In the lab, CoFe (Pm-3m) shows a saturation moment per atom of 2.4 μB (nearly complete atomic order). According to PBE+rVV10L, rhombohedral CoFe (#166) has a magnetic moment per atom of 2.09 μ_B/atom.